Computed values

Fe3PtPdNi7 (Fmmm, No. 69), Fmmm order with 100% unlike pairs | PET-OMat-S (machine-learned potential) | transverse speed of sound in a polycrystal 2.966 km/s | elastic Debye temperature 429.7 K
wurtzite cadmium(II) oxide (P6_3mc, No. 186), +1% uniaxial strain along [11-20] | PET-OMat-S (machine-learned potential) | lowest optical phonon at the zone centre (negative if imaginary) 64.92 cm⁻¹
antiperovskite La3InN (Pm-3m), +4.5% biaxial strain in the (001) plane | PET-OMat-S (machine-learned potential) | energy relative to the unstrained cell 41.61 meV/atom | mean in-plane stress, positive in tension 5.128 GPa
SnCl3Br (Pmn2_1, No. 31), at 1 GPa | LDA | mean electron mass 0.70 m_e
C3H2F6O4S2 (P2_1, No. 4), at 4 GPa | EV93 (remark: doubtful) | hole mass (harmonic mean over directions) 6.776 m_e
PtCuGaZn (F-43m, No. 216) | HSE06 | lowest optical phonon at the zone centre (negative if imaginary) 101.9 cm⁻¹
Lu2IrCo (P4/mmm, No. 123), at 5 GPa | r²SCAN | net moment 0.14 μB/atom
PdSe (R-3m) | PET-MAD-S 1.6 (machine-learned potential) (remark: doubtful: it includes the strain energy of another functional's geometry) | energy of formation -0.24 eV/atom